Relaxed structures from a DFT study of the aqueous cleavage of the Si-O bond of Si((CH2)3NH2)(OH)2-OSiH3 (a cluster model of a low-k film or a silane's monolayer) by acid hydrolysis with H3O⁺; 3 further explicit waters

They can include metastable forms and fragments. Learned potentials proposed many of the starting structures.

The reactants' complex (3 C, 22 H, 1 N, 7 O and 2 Si atoms, charge +1, singlet), relaxed in B3LYP-D4 in a continuum of water:
35
pbc="F F F"
N 0.895 2.473 0.037
C 0.636 2.871 -1.381
C 0.453 1.683 -2.319
C -0.849 0.87 -2.159
Si -1.03 -0.276 -0.717
O 0.296 -1.255 -0.615
O -1.168 0.624 0.658
O -2.372 -1.195 -0.885
Si -3.085 -2.663 -1.08
O -0.4 -0.67 2.885
O 0.086 -2.962 1.439
O 2.54 0.134 0.269
O 2.167 0.148 2.986
H 0.073 1.991 0.457
H 1.687 1.8 0.108
H 1.499 3.471 -1.699
H -0.253 3.518 -1.376
H 0.475 2.107 -3.335
H 1.335 1.025 -2.249
H -1.719 1.55 -2.158
H -0.973 0.234 -3.053
H -0.178 -2.269 2.089
H -0.961 0.188 1.529
H -3.781 -3.04 0.174
H -4.07 -2.571 -2.183
H -2.064 -3.689 -1.407
H -0.855 -0.564 3.734
H 0.256 -1.973 0.078
H 0.537 -0.362 3.025
H 1.115 3.291 0.617
H -0.661 -3.578 1.397
H 3.365 -0.077 -0.192
H 1.847 -0.449 -0.123
H 2.751 -0.491 3.422
H 2.403 0.103 2.028

The products' complex (3 C, 22 H, 1 N, 7 O and 2 Si atoms, charge +1, singlet), relaxed in B3LYP-D4 in a continuum of water:
35
pbc="F F F"
N 2.058 -0.067 1.724
C 1.932 -1.422 2.346
C 0.569 -2.068 2.118
C 0.257 -2.539 0.681
Si -0.127 -1.276 -0.615
O -1.286 -0.244 -0.062
O -0.764 -1.952 -1.989
O -0.43 1.402 1.949
Si -0.631 3.035 1.731
O -2.391 -0.384 -3.658
O -1.92 1.609 -1.9
O 1.253 -0.448 -0.966
O 0.819 1.931 -2.111
H 1.276 0.558 2.008
H 2.025 -0.116 0.684
H 2.744 -2.04 1.936
H 2.108 -1.288 3.422
H 0.547 -2.945 2.783
H -0.22 -1.391 2.486
H -0.626 -3.201 0.72
H 1.083 -3.169 0.305
H -0.811 0.797 1.263
H -1.966 -0.296 -4.525
H -2.061 3.363 1.504
H -0.15 3.677 2.975
H 0.162 3.524 0.576
H -1.817 -1.004 -3.153
H -2.194 1.005 -2.639
H -2.629 2.26 -1.79
H -1.615 0.46 -0.687
H 2.94 0.383 1.993
H 1.162 0.43 -1.436
H -0.206 -2.541 -2.52
H 1.074 1.986 -3.045
H -0.166 1.966 -2.108

An intermediate (3 C, 22 H, 1 N, 7 O and 2 Si atoms, charge +1, singlet), relaxed in B3LYP-D4 in a continuum of water:
35
pbc="F F F"
N 1.091 0.618 3.065
C 1.884 -0.573 2.626
C 2.13 -0.612 1.122
C 0.904 -0.924 0.233
Si -0.298 0.478 -0.096
O -1.683 0.122 -0.973
O 0.2 2.064 0.046
O -1.123 0.431 1.431
Si -2.654 0.073 1.904
O 0.382 -1.595 -3.356
O 0.665 0.703 -1.952
O -0.226 2.859 -3.339
O -1.663 -2.604 -1.768
H 1.565 1.497 2.822
H 0.956 0.617 4.084
H 2.836 -0.535 3.17
H 1.326 -1.459 2.96
H 2.881 -1.405 0.976
H 2.621 0.325 0.809
H 0.326 -1.743 0.697
H 1.273 -1.317 -0.724
H -1.658 0.313 -1.922
H -0.173 2.51 0.82
H -2.677 0.122 3.388
H -3.056 -1.287 1.465
H -3.636 1.055 1.38
H -0.343 -2.037 -2.85
H 0.147 0.623 2.612
H 0.04 -1.501 -4.258
H 0.585 -0.097 -2.54
H 0.37 1.487 -2.484
H -0.13 3.659 -2.798
H 0.267 3.054 -4.152
H -1.8 -1.738 -1.329
H -1.33 -3.187 -1.069

An intermediate (3 C, 22 H, 1 N, 7 O and 2 Si atoms, charge +1, singlet), relaxed in B3LYP-D4 in a continuum of water:
35
pbc="F F F"
N 1.226 -0.141 -2.085
C 0.167 -1.051 -1.545
C -1.224 -0.432 -1.577
C -1.423 0.792 -0.668
Si -1.139 0.597 1.199
O -2.285 1.237 2.277
O -0.194 2.146 1.239
O -1.958 -0.974 1.295
Si -3.505 -1.434 1.463
O 1.804 2.158 -0.403
O 2.622 0.226 1.054
O 3.375 -1.573 -0.72
O 0.271 -0.192 1.831
H 2.149 -0.597 -1.985
H 1.297 0.761 -1.573
H 0.206 -1.963 -2.156
H 0.475 -1.311 -0.525
H -1.469 -0.175 -2.623
H -1.919 -1.234 -1.288
H -0.844 1.644 -1.055
H -2.48 1.103 -0.757
H 2.92 -0.513 0.437
H 0.164 2.363 2.113
H -4.444 -0.592 0.669
H -3.968 -1.405 2.879
H -3.645 -2.837 0.982
H 2.229 3.02 -0.524
H -2.16 2.181 2.445
H 1.004 2.285 0.21
H 1.071 0.071 -3.078
H 1.652 0.007 1.403
H 4.336 -1.602 -0.859
H 3.116 -2.491 -0.538
H 2.478 1.05 0.464
H 0.096 -1.13 2.002
